Calculated properties

At the rev-vdW-DF2 level, the Ir(111) slab with a single Ag-for-Ir substitution at 2.2 Å depth shows a height of Ag relative to the top atomic plane of the clean surface of -2.19 Å, a displacement Δr of Ag from its nominal lattice site of 0.01 Å, a nearest-neighbor Ag–Ir distance of 2.75 Å, a net charge on silver (Bader partitioning) of 0.17 e and a maximum host-atom displacement Δr_max of 0.08 Å. At the rev-vdW-DF2 level, a substitutional Ag atom in the top layer of W(100) shows a height of Ag relative to the top atomic plane of the clean surface of 0.31 Å, a displacement Δr of Ag from its nominal lattice site of 0.40 Å, a nearest-neighbor Ag–W distance of 2.87 Å, a net charge on silver (Bader partitioning) of -0.33 e and a maximum host-atom displacement Δr_max of 0.27 Å. At the rev-vdW-DF2 level, substitutional Ag at a lattice site 0.7 Å below the stepped Mo(321) surface shows a height of Ag relative to the top atomic plane of the clean surface of -0.30 Å, a displacement Δr of Ag from its nominal lattice site of 0.46 Å, a nearest-neighbor Ag–Mo distance of 2.81 Å, a net charge on silver (Bader partitioning) of -0.45 e and a maximum host-atom displacement Δr_max of 0.16 Å. According to rev-vdW-DF2, the Ag_Si defect 4.2 Å beneath the Si-terminated MnP-type RhSi(011) surface (indexed with b < a < c) has a height of Ag relative to the top atomic plane of the clean surface of -4.21 Å, a displacement Δr of Ag from its nominal lattice site of 0.08 Å, a nearest-neighbor Ag–Rh distance of 2.59 Å, a nearest-neighbor Ag–Si distance of 2.65 Å, a net charge on silver (Bader partitioning) of -0.09 e and a maximum host-atom displacement Δr_max of 0.26 Å. According to rev-vdW-DF2, Ag in place of one Ni atom 0.7 Å below the Ni-terminated δ-Ni2Si(100) surface (axes b < a < c, Ag relaxes off the site) has a height of Ag relative to the top atomic plane of the clean surface of 0.22 Å, a displacement Δr of Ag from its nominal lattice site of 0.91 Å, a nearest-neighbor Ag–Si distance of 2.45 Å, a nearest-neighbor Ag–Ni distance of 2.67 Å, a net charge on silver (Bader partitioning) of -0.16 e and a maximum host-atom displacement Δr_max of 0.18 Å. At the rev-vdW-DF2 level, Ag substituting for one Sc atom at a depth of 0.2 Å in Al/Sc-terminated Al3Sc(111) shows a height of Ag relative to the top atomic plane of the clean surface of 0.18 Å, a displacement Δr of Ag from its nominal lattice site of 0.42 Å, a nearest-neighbor Ag–Al distance of 2.87 Å, a net charge on silver (Bader partitioning) of -0.65 e and a maximum host-atom displacement Δr_max of 0.09 Å. At the rev-vdW-DF2 level, Ag in place of one Al atom 2.7 Å below the Al-terminated γ-TiAl(110) surface (indices of the four-atom cell) shows a height of Ag relative to the top atomic plane of the clean surface of -2.77 Å, a displacement Δr of Ag from its nominal lattice site of 0.03 Å, a nearest-neighbor Ag–Al distance of 2.75 Å, a nearest-neighbor Ag–Ti distance of 2.87 Å, a net charge on silver (Bader partitioning) of -1.52 e and a maximum host-atom displacement Δr_max of 0.06 Å. At the rev-vdW-DF2 level, Ag substituting for one Al atom at a depth of 4.3 Å in Al/Rh-terminated RhAl(110) shows a height of Ag relative to the top atomic plane of the clean surface of -4.30 Å, a displacement Δr of Ag from its nominal lattice site of 0.01 Å, a nearest-neighbor Ag–Rh distance of 2.66 Å, a nearest-neighbor Ag–Al distance of 2.95 Å, a net charge on silver (Bader partitioning) of -0.15 e and a maximum host-atom displacement Δr_max of 0.13 Å.